Computed values

Ta4ZnAlC2 (No. 187) / r²SCAN / states at the Fermi level 0.37 per eV per atom
Sc2Rh5SnB2 (No. 127) / r²SCAN / states at the Fermi level 0.20 per eV per atom
V6RuIr5 (No. 65) / r²SCAN / states at the Fermi level 0.97 per eV per atom
La3Pt4Cu2 (No. 12) / r²SCAN / states at the Fermi level 0.43 per eV per atom
Y3Mg3Ag2 (No. 189) / r²SCAN / states at the Fermi level 0.91 per eV per atom
Zr4Pd2N (No. 227) / r²SCAN / states at the Fermi level 0.64 per eV per atom
La3PdZn (C2/m) / r²SCAN / states at the Fermi level 0.88 per eV per atom
Pd6CuIn3 (P21/m) / r²SCAN / states at the Fermi level 0.31 per eV per atom
ZrCu (No. 221) / r²SCAN / states at the Fermi level 0.52 per eV per atom
La2Cu2In3 (No. 12) / r²SCAN / states at the Fermi level 0.52 per eV per atom
ZrNi4Ga3 (No. 166) / r²SCAN / states at the Fermi level 0.62 per eV per atom
ScCo4In (No. 216) / r²SCAN / states at the Fermi level 1.07 per eV per atom